Computed values

We ran r2SCAN+rVV10 on antiferroelectric orthorhombic (Pbca) Hf₀.₅Zr₀.₅O₂ doped with nitrogen at 3.12% of the anion sites and compensated by vacancies at 1.56% of the oxygen sites (in-plane lattice fixed to the polar phase's (111) plane at -2% biaxial strain, most stable orientation of this phase, one Hf₁₆Zr₁₆O₆₁N₂ special quasirandom structure) (remark: not checked against measurements) and found that its film energy relative to the polar orthorhombic phase (Pca2_1) film is -15.1 meV per formula unit. When antipolar orthorhombic (Pbca) HfO2 with Y on 6.25% of the cation sites and compensating vacancies on 1.56% of the O sites (clamped to the polar phase's (111) plane at 0% biaxial strain, in its own lowest orientation, one quasi-random Hf30Y2O63 cell) is calculated with HSE06 on r2SCAN+rVV10 geometries (remark: not checked against measurements), the film energy relative to the polar orthorhombic phase (Pca2_1) film is -9.5 meV per formula unit. When polar orthorhombic (Pca21) Hf₀.₅Zr₀.₅O₂ with Sn on 6.25% of the cation sites (in-plane lattice fixed to the polar phase's (001) plane at 0% biaxial strain, most stable orientation of this phase, one Hf₁₅Zr₁₅Sn₂O₆₄ special quasirandom structure) is calculated with r2SCAN (remark: not checked against measurements), the film energy relative to the polar orthorhombic phase (Pca2_1) film is 0.0 meV per formula unit. When antipolar orthorhombic (Pbca) Hf0.5Zr0.5O2 with Y on 6.25% of the cation sites and Ta on 6.25% of the cation sites (clamped to the polar phase's (001) plane at 0% biaxial strain, in its own lowest orientation, one quasi-random Hf14Zr14Y2Ta2O64 cell) is calculated with LDA (remark: not checked against measurements), the film energy relative to the polar orthorhombic phase (Pca2_1) film is -15.1 meV per formula unit.